Calculated properties

r2SCAN+rVV10 gives K2BaHgAs2 [#26] an Im ε_inter at ħω = 3 eV of 9.4 and an Im ε_inter at ħω = 5 eV of 4.6.
r2SCAN predicts that Rb3Pd2O4 [Cmcm] has a Pd–O nearest-neighbor distance of 2.00 Å and a Rb–O nearest-neighbor distance of 2.76 Å.
r2SCAN predicts that Ca3CuAg3 [#12] has an electronic DOS at the Fermi energy of 0.48 per eV per atom.
r2SCAN gives TiMo2Ga2 [#127] an average QTAIM charge of Ti of 1.29 e, an average QTAIM charge of Mo of -0.02 e and an average QTAIM charge of Ga of -0.62 e.
r2SCAN predicts that BiAlV2O8 [P-3m1] has an electric field gradient Vzz at Bi of -38.8 ×10²¹ V/m², an EFG asymmetry parameter η at the Bi site of 0.00, an absolute value of eQV_zz/h at the bismuth nucleus of 396 MHz, a highest-frequency Bi NQR line of 66.1 MHz, an electric field gradient Vzz at Al of -0.58 ×10²¹ V/m² and an EFG asymmetry parameter η at the Al site of 0.00.
r2SCAN predicts that YCoSi [#129] has an yttrium 4d density of states at the Fermi energy per eV per yttrium atom of 0.54, a cobalt 3d density of states at the Fermi energy per eV per cobalt atom of 0.44 and a silicon 3p density of states at the Fermi energy per eV per silicon atom of 0.26.
r2SCAN shifted to the HSE06 gap predicts that lanthanum phosphate (LaPO4) [#180] has a direct optical absorption onset E_onset at 1 μm⁻¹ of 7.07 eV, a calculated absorption onset relative to the band gap of 0.03 eV, a direct optical absorption onset E_onset at 10 μm⁻¹ of 7.20 eV, a coefficient of direct absorption for 589 nm light of 0.00 per μm and an ideal PCE at 0.5 μm absorber thickness (direct transitions only) of 0.0 %.
r2SCAN gives Mg4SnSi [P4/mmm] a shear elastic modulus of 42.6 GPa, a Young's modulus of 100 GPa, a Poisson ratio of 0.18, a density of 2.88 g/cm^3, a bulk modulus of 51.5 GPa and a universal anisotropic index of 0.00.
r2SCAN predicts that Ca6Ag2Ga [Fmmm] has a R(450 nm) of 46 %, a R(550 nm) of 77 %, a R(633 nm) of 78 % and a R(650 nm) of 78 %.
r2SCAN predicts that Y2FeSn2 [#12] has a second-order elastic constant C44 of 44.2 GPa, a second-order elastic constant C55 of 36.6 GPa, a second-order elastic constant C66 of 47.8 GPa, a second-order elastic constant C15 of 0.5 GPa, a second-order elastic constant C25 of 2.0 GPa and a second-order elastic constant C35 of 3.5 GPa.
r2SCAN predicts that TiTa2Nb5 [#139] has a bulk modulus K of 163 GPa.
r2SCAN gives PrSeF [#129] an ab-plane hole mass of 0.37 m_e and an effective hole mass along the crystallographic c axis of 7.4 m_e.
r2SCAN+rVV10 predicts that Sr2As3 [Pnna] has a ΔEf of -1.04 eV per atom.
r2SCAN+rVV10 predicts that KSrYCl6 [P-31c] has an electric field gradient Vzz at K of 0.49 ×10²¹ V/m², an EFG asymmetry parameter η at the K site of 0.00, an absolute value of eQV_zz/h at the potassium nucleus of 0.715 MHz, a highest-frequency K NQR line of 0.357 MHz, an electric field gradient Vzz at Sr of 2.61 ×10²¹ V/m² and an EFG asymmetry parameter η at the Sr site of 0.00.
r2SCAN predicts that Cu3GeSe2S2 [#5] has an electric field gradient Vzz at Ge of -0.34 ×10²¹ V/m², an EFG asymmetry parameter η at the Ge site of 0.55, an absolute value of eQV_zz/h at the germanium nucleus of 1.62 MHz, a highest-frequency Ge NQR line of 0.263 MHz, an electric field gradient Vzz at Se of 28.5 ×10²¹ V/m² and an EFG asymmetry parameter η at the Se site of 0.06.
r2SCAN+rVV10 predicts that CdBi2 [#98] has an average QTAIM charge of Cd of 0.30 e and an average QTAIM charge of Bi of -0.15 e.
r2SCAN gives LaIrGe [#109] a second-order elastic constant C11 of 160 GPa, a second-order elastic constant C12 of 67.3 GPa, a second-order elastic constant C13 of 103 GPa, a second-order elastic constant C33 of 196 GPa, a second-order elastic constant C44 of 20.2 GPa and a second-order elastic constant C66 of 25.8 GPa.
r2SCAN gives La2Ag2SnSi [P3m1] an optical absorption per unit volume of a small spherical particle in water between 400 and 700 nm of 17 μm²/μm³ and an optical absorption per unit volume of a small spherical particle in water between 700 and 1350 nm of 3.0 μm²/μm³.
r2SCAN predicts that MgNi6Al3 [#11] has a ΔEf of -0.44 eV per atom.
r2SCAN gives HfTaGa6 [P4/mmm] an Im ε_inter at ħω = 0.5 eV of 26, an Im ε_inter at ħω = 0.75 eV of 24, an Im ε_inter at ħω = 1 eV of 19, an Im ε_inter at ħω = 1.25 eV of 21, an Im ε_inter at ħω = 1.5 eV of 22 and an Im ε_inter at ħω = 2 eV of 23.
r2SCAN predicts that Ti2PdN [R3m] has a (ρλ)_max (worst transport axis) of 28.6 ×10⁻¹⁶ Ω m² and a spin polarization P of the electric current of -16 %.
HSE06 gives C8H18Cl3FeN2O6 [#5] a calculated Eg^dir of 3.60 eV.
HSE06 predicts that CuMnS2 [#51] has a calculated band-gap energy of 0.00 eV.
r2SCAN+rVV10 predicts that Cs3Ho3PuS8 [#166] has an ab-plane hole mass of 1.3 m_e and an effective hole mass along the crystallographic c axis of 10 m_e.
HSE06 predicts that K2Np3O8(TeO3)2 [P-1] has a calculated band-gap energy of 3.34 eV.
r2SCAN predicts that cubic KCdF3 [Pm-3m] has a shear elastic modulus of 24.0 GPa, a Young's modulus of 64.1 GPa, a Poisson ratio of 0.34, a density of 4.10 g/cm^3, a bulk modulus of 65.8 GPa and a universal anisotropic index of 1.8.
r2SCAN+U gives Nb2WO6 [#136] a Nb spin moment magnitude (with SOC) of 0.26 μB and a W spin moment magnitude (with SOC) of 1.28 μB.
r2SCAN gives Zn2Ga [Cmcm] a hyperbolic spectral bandwidth Δ(ħω) of 0.00 eV and an interband ε2 averaged over 800–2500 nm of 58.
r2SCAN predicts that TiNb2Ge [#63] has a ΔEf of -0.41 eV per atom.
HSE06 gives CsPbPuI6 [#149] a calculated Eg^dir of 2.85 eV.
r2SCAN+rVV10 gives C8H5ClN2O [#14] an electron effective mass of 3.40 m_e.
r2SCAN gives Rh2AuIn [#225] a real permittivity ε′ at 633 nm of -4.9 and an imaginary part of the dielectric function at 633 nm of 20.